Calculated properties

Q: What does r²SCAN+D4 give for monoclinic AgPO3 (silver metaphosphate) (C2/m, no. 12)?
A: The ΔE_f is -1.51 eV/atom.

Q: What does SCAN+rVV10 give for orthorhombic La2OTeS (Ima2, no. 46)?
A: The ΔE_f is -2.75 eV/atom.

Q: What does DFT (PBEsol) give for Cs3Ag2Br (P4/mmm)?
A: The ΔE_f is -0.50 eV/atom.

Task: estimate the HSE06 hybrid DFT result for tetragonal MgHfCu4Zn2 (P4/mmm, no. 123) (remark: doubtful: it includes the strain energy of another functional's geometry).
Answer: ΔE_f -0.11 eV/atom

Task: estimate the vdW-DF-cx result for Co2GaAl (P4/mmm).
Answer: ΔE_f -0.49 eV/atom

Task: estimate the TM result for tetragonal Zr3Sc3Ru2Pd4 (I4/mmm, no. 139).
Answer: ΔE_f -0.68 eV/atom

Task: estimate the MACE-MPA-0+D3(BJ) (machine-learned potential) result for rhombohedral MgLa2TiO6 (R-3, no. 148).
Answer: ΔE_f -3.52 eV/atom

Q: What does r²SCAN+D3(BJ) give for Mg4Cd3O7 (I4/mmm) (remark: doubtful: it includes the strain energy of another functional's geometry)?
A: The ΔE_f is -2.23 eV/atom.

Task: estimate the r²SCAN-L result for tetragonal ordered HgS0.5Se0.5 (P-4m2, no. 115).
Answer: ΔE_f -0.16 eV/atom

Q: What does DFT (PBEsol) give for orthorhombic MgV2O6 (magnesium metavanadate) (Amm2, no. 38)?
A: The ΔE_f is -2.44 eV/atom.
In the lab, MgV2O6 (C2/m) shows a formation enthalpy of -526.19 kcal/mol (298 K).

Q: What does MS-PBEl give for SnTi2Se6 (R-3) (remark: doubtful: it includes the strain energy of another functional's geometry)?
A: The ΔE_f is -0.79 eV/atom.

Q: What does DFT-LDA give for monoclinic AgRh3Cu6 (Pm, no. 6) (remark: doubtful: it includes the strain energy of another functional's geometry)?
A: The ΔE_f is 0.15 eV/atom.